Computed values

We ran r²SCAN on Ti4Hg2ON (P-3m1) and found that its ρ is 9.10 g/cm^3, its formation energy with respect to competing phases is 43 meV per atom, its cohesive energy (E_coh) is 4.68 eV atom⁻¹ and its total density of states (TDOS) at E_F is 0.41 per eV per atom.

We ran r2SCAN+rVV10 on indium antimonide (In5Sb) (Cmmm) and found that its ρ is 7.10 g/cm^3, its cohesive energy (E_coh) is 2.68 eV atom⁻¹ and its total density of states (TDOS) at E_F is 0.454 per eV per atom.

We ran r2SCAN+rVV10 on silver tantalate (AgTaO3) (R-3c) and found that its ρ is 9.32 g/cm^3, its formation energy with respect to competing phases is -7 meV per atom and its cohesive energy (E_coh) is 6.28 eV atom⁻¹. Experiment gives AgTaO3 (perovskite type) a density of 9.244 g/cm³ (X-ray cell volume).

When potassium niobium rhenium selenide (KNb2ReSe6) (P-6) is calculated with r2SCAN+rVV10, the ρ is 5.80 g/cm^3, the formation energy with respect to competing phases is -48 meV per atom and the cohesive energy (E_coh) is 4.88 eV atom⁻¹.

When ORb6Te2 (P-3m1) is calculated with r2SCAN+rVV10, the ρ is 4.00 g/cm^3 and the cohesive energy (E_coh) is 2.64 eV atom⁻¹.

We ran vdW-DF-cx on TlNbOBr4 (C2) and found that its ρ is 5.59 g/cm^3 and its formation energy with respect to competing phases is -21 meV per atom.

When SSeTi (P-3m1) is calculated with r2SCAN+rVV10, the ρ is 4.24 g/cm^3, the formation energy with respect to competing phases is -2 meV per atom, the cohesive energy (E_coh) is 4.98 eV atom⁻¹ and the total density of states (TDOS) at E_F is 0.12 per eV per atom.

We ran r²SCAN on NaLaO2 (R-3m) and found that its ρ is 5.00 g/cm^3 and its cohesive energy (E_coh) is 5.51 eV atom⁻¹.

When CaI3(SCN) (P-1) is calculated with r2SCAN+rVV10, the ρ is 3.59 g/cm^3, the formation energy with respect to competing phases is 168 meV per atom and the cohesive energy (E_coh) is 3.80 eV atom⁻¹.

When rutile hafnium oxide is calculated with r²SCAN, the ρ is 9.27 g/cm^3, the formation energy with respect to competing phases is 41 meV per atom and the cohesive energy (E_coh) is 7.78 eV atom⁻¹. As measured, HfO2 (monoclinic, P21/c) has a cohesive energy of 7.6959 eV per atom (0 K). As measured, HfO2 (phase not stated) has a density of 10 g/cm³.

We ran r²SCAN on nickel zinc indium sulfide (Ni3ZnInS2) (R-3m) and found that its ρ is 6.59 g/cm^3, its cohesive energy (E_coh) is 3.83 eV atom⁻¹ and its total density of states (TDOS) at E_F is 0.421 per eV per atom.

We ran r2SCAN+rVV10 on GeInLiS4 (Imma) and found that its ρ is 3.89 g/cm^3, its formation energy with respect to competing phases is 88 meV per atom and its cohesive energy (E_coh) is 3.67 eV atom⁻¹.

We ran r²SCAN on the La-Mg-Ag compound La6Mg2Ag (P-62m) and found that its ρ is 5.66 g/cm^3 and its cohesive energy (E_coh) is 3.40 eV atom⁻¹.

We ran r²SCAN on the Mg-Pt-Zn compound MgPt2Zn (P4/mmm) and found that its ρ is 13.46 g/cm^3, its cohesive energy (E_coh) is 4.41 eV atom⁻¹ and its total density of states (TDOS) at E_F is 0.216 per eV per atom.

We ran r2SCAN+rVV10 on lead bismuth iodide (Pb2BiI) (I41/amd) (no spin) and found that its ρ is 8.42 g/cm^3, its cohesive energy (E_coh) is 2.74 eV atom⁻¹ and its total density of states (TDOS) at E_F is 0.061 per eV per atom.

We ran r²SCAN on hafnium gallium hydride (Hf5Ga3H) (P63/mcm) and found that its ρ is 11.82 g/cm^3, its formation energy with respect to competing phases is 47 meV per atom, its cohesive energy (E_coh) is 5.26 eV atom⁻¹ and its total density of states (TDOS) at E_F is 0.41 per eV per atom.

We ran r²SCAN on the Ni-Hg-In compound NiHg2In2 (Pn-3m) and found that its ρ is 10.20 g/cm^3, its formation energy with respect to competing phases is 72 meV per atom, its cohesive energy (E_coh) is 2.12 eV atom⁻¹ and its total density of states (TDOS) at E_F is 0.64 per eV per atom.

When Li7SbS6 (R3) is calculated with r²SCAN, the ρ is 2.27 g/cm^3, the formation energy with respect to competing phases is 68 meV per atom and the cohesive energy (E_coh) is 3.38 eV atom⁻¹.

When vanadium copper silicide (V2CuSi2) (Immm) is calculated with r²SCAN, the ρ is 5.67 g/cm^3, the formation energy with respect to competing phases is 106 meV per atom, the cohesive energy (E_coh) is 4.86 eV atom⁻¹ and the total density of states (TDOS) at E_F is 0.49 per eV per atom.

When MgPtSn (F-43m) is calculated with PBE, the ρ is 8.74 g/cm^3, the formation energy with respect to competing phases is -24 meV per atom, the cohesive energy (E_coh) is 4.07 eV atom⁻¹ and the total density of states (TDOS) at E_F is 0.44 per eV per atom.

We ran r²SCAN on hafnium titanium nitride (HfTiN2) (R-3m) and found that its ρ is 9.95 g/cm^3, its formation energy with respect to competing phases is 41 meV per atom, its cohesive energy (E_coh) is 7.05 eV atom⁻¹ and its total density of states (TDOS) at E_F is 0.39 per eV per atom.

We ran r²SCAN on the Th-Ga compound ThGa2 (I41/amd) and found that its ρ is 9.27 g/cm^3, its formation energy with respect to competing phases is -102 meV per atom, its cohesive energy (E_coh) is 4.61 eV atom⁻¹ and its total density of states (TDOS) at E_F is 0.13 per eV per atom.

We ran r2SCAN+rVV10 on arsenous acid (H3AsO3) (R-3) and found that its ρ is 2.93 g/cm^3, its formation energy with respect to competing phases is 40 meV per atom and its cohesive energy (E_coh) is 3.77 eV atom⁻¹.

We ran r²SCAN on rubidium sodium magnesium fluoride (RbNaMg2F6) (Cmcm) and found that its ρ is 3.57 g/cm^3, its formation energy with respect to competing phases is 32 meV per atom and its cohesive energy (E_coh) is 4.55 eV atom⁻¹.

When HfSeIBr (Pnma) is calculated with r2SCAN+rVV10, the ρ is 6.00 g/cm^3 and the cohesive energy (E_coh) is 4.44 eV atom⁻¹.

When Zn(IO3)(NO3) (P3) is calculated with r2SCAN+rVV10, the ρ is 4.39 g/cm^3, the formation energy with respect to competing phases is 34 meV per atom and the cohesive energy (E_coh) is 3.41 eV atom⁻¹.

We ran r²SCAN on Zr5SnSb3 (P63/mcm) and found that its ρ is 7.84 g/cm^3, its cohesive energy (E_coh) is 5.13 eV atom⁻¹ and its total density of states (TDOS) at E_F is 0.662 per eV per atom.

When lead(IV) sulfide (PbS2) (I4/mcm) is calculated with r²SCAN, the ρ is 6.30 g/cm^3, the formation energy with respect to competing phases is 45 meV per atom and the cohesive energy (E_coh) is 3.31 eV atom⁻¹.

We ran PBEsol on iodine pentoxide (I2O5) (C2) and found that its ρ is 5.39 g/cm^3. As measured, I2O5 (P21/c) has a density of 4.98 g/cm³ (298 K).

When the Ba-Nd-Bi compound BaNdBi6 (Fm-3m) is calculated with r2SCAN+rVV10, the ρ is 10.04 g/cm^3 and the total density of states (TDOS) at E_F is 0.49 per eV per atom.

When indium(I) iodide (InI) (Cmcm) is calculated with optB86b-vdW, the ρ is 5.50 g/cm^3. Experiment gives InI (Cmcm) a density of 5310 kg/m³.

We ran r²SCAN on the Na-Cu-Bi compound Na2CuBi (Cmcm) and found that its ρ is 5.15 g/cm^3 and its formation energy with respect to competing phases is 83 meV per atom.